Calculated properties

With PBEsol on HSE06 geometries, we obtain for the (Sc_Hf + Cu_i) complex in monoclinic HfO2 (space group P21/c) (charge +1, spin 1/2, about C1 symmetry, nucleus: Hf with 7 O at 2.05 to 2.22 Å and 1 Cu at 2.59 Å, 2.59 Å from the atom with the most spin) an atomic spin population (Voronoi partitioning) of -0.004 electrons.
With DD-r2SCAN, we obtain for Ni on Sn's site in rutile SnO2 (space group P42/mnm) (net spin 3 μB at charge -1 and 2 μB at charge -2) (remark: the spin is unsure) an offset ΔQ of the potential energy curve minima for charge states -1 and -2 of 1.08 amu^½ Å and a largest single-atom relaxation between charge states -1 and -2 of 0.08 Å.
With r2SCAN+rVV10, we obtain for the band of the O-H stretch of hydrogen-bonded OH bonded to Ga and In (one mode per cell) at the reacting site after the step O-H* + HfCl4 → O-HfCl3* + HCl on amorphous InGaZnO4 with 6.9 OH per nm² (1.2 nm² cell) (remark: such values missed their lab check in r2SCAN+rVV10; one small patch, and a learned potential made the glass; the product may have lower forms; rough for a hydrogen-bonded group) an anharmonicity-corrected wavenumber (Morse model) of 2967 cm^-1.
Calculations on N at the coincidence interface of Cu(111) with N-terminated wurtzite AlN(000-1) (area per solute 0.72 nm², supercell with 13:9 surface cells, rotation angle 13.9°, in-plane strains in AlN of -2.2% and -2.2%) with PBEsol (remark: not checked against measurements; an idealized interface, with no sites tried inside the AlN; the cell's two interfaces act on each other across the thin layer) yield a minimum segregation energy over all sites, relative to an interstitial site in bulk Cu (negative if bound) of -0.56 eV.
With PBE0-D3(BJ)//ωB97X-D3(BJ), we obtain for the gas-phase abstraction reaction of HfF4 with GeH3 to give HfF3 and GeH3F (remark: the same calculation in ωB97M-V missed its lab check on transition metals' reaction enthalpies; strong spin-orbit coupling is left out) a H(products) − H(reactants) at 298 K of 128.5 kJ/mol.
With r2SCAN+rVV10, we obtain for a top La atom (originally bonded to 8 Cl) carrying 1 H (the surface has 1 Cl fewer) on LaCl3(10-10) (surface unit cell of 1.96 nm²) a La Bader charge of 2.12 e, an outward relaxation of the La atom of -0.17 Å, a shortest La–surface bond length of 2.82 Å and a number of surface bonds retained by the La atom of 7.
Calculations on N:Hf0.5Zr0.5O2 (antipolar Pbca, N on 3.12% of anion sites, compensating V_O on 1.56% of O sites) (polar-phase (111) in-plane lattice, ε_∥ = +2%, this phase in its lowest-energy epitaxial orientation, single quasirandom Hf16Zr16O61N2 supercell) with LDA (remark: not checked against measurements) yield a shortest pseudocubic lattice parameter of 5.033 Å, an intermediate pseudocubic lattice constant of 5.063 Å and a longest pseudocubic lattice parameter of 5.229 Å.
Calculations on bulk BP (F-43m) in which Si substitutes for 6.25% of the P (N_Si = 2.7×10²¹ cm⁻³) (neutral dopants on a regular lattice, r2SCAN cell of the dopant-free crystal, SOC off) with TASK on r2SCAN geometries (remark: the same calculation in HSE06 missed its lab check) yield a hole optical mass from rigid-band filling of the pure host to the same carrier concentration of 0.403 mₑ and an unscreened plasma energy of the undoped host in the rigid-band approximation at the same hole concentration of 3.03 eV.
Calculations on an O atom (neighbours Ga at 1.84 Å (which has 4 O), Zn at 1.95 Å (4 O), Ga at 1.96 Å (5 O); 2.96 Å from the defect) at an O vacancy (charge 0; the missing O was bonded to 1 In, 1 Ga and 2 Zn; nearest metals In at 1.4 Å, Zn at 1.8 Å, Zn at 2.6 Å, Ga at 3.0 Å and Ga at 3.6 Å) in a-InGaZnO (In:Ga:Zn = 3:1:2) (convolved with a 1 eV broadening function, energies calibrated on the observed peak of ZnO) with r2SCAN with half a core hole (remark: not checked against measurements; a learned potential made the glass) yield a peak photoabsorption cross section in the single-peaked O K-edge spectrum of 1.38 Mb.
Calculations on the (F_O + Hf_Y) complex in cubic O3Y2 (space group Ia-3) (Y site (6 × O, 2.25–2.33 Å), q = 0) with r²SCAN yield a Bader charge of one O atom 4.7 Å from the defect center of -1.45 e.
With binary-encounter-Bethe (BEB) theory on G0W0 levels//ωB97X-D3(BJ), we obtain for gaseous Pt(PF3) (name: (trifluorophosphine)platinum) (remark: not checked against measurements) an electron-impact total ionization cross section (TICS) at 10 eV of 0.369 Å², an electron-impact total ionization cross section (TICS) at 12 eV of 1.37 Å², an electron-impact total ionization cross section (TICS) at 15 eV of 2.85 Å², an electron-impact total ionization cross section (TICS) at 20 eV of 5.26 Å², an electron-impact total ionization cross section (TICS) at 30 eV of 9.09 Å² and an electron-impact total ionization cross section (TICS) at 50 eV of 12.4 Å².
Calculations on the (Zn_Ga + Zr_Ga) complex in β-Ga2O3 (charge +1, spin 1/2, on the Ga site with 4 O at a mean 1.84 Å and the Ga site with 6 O at a mean 2.00 Å, about C1 symmetry, nucleus: Ga with 4 O at 1.83 to 1.88 Å, 3.25 Å from the atom with the most spin) with r2SCAN on HSE06 geometries yield a ⁶⁹Ga nuclear quadrupole coupling eQV_zz/h of 20.1 MHz and an atomic spin population (Voronoi partitioning) of -0.003 electrons.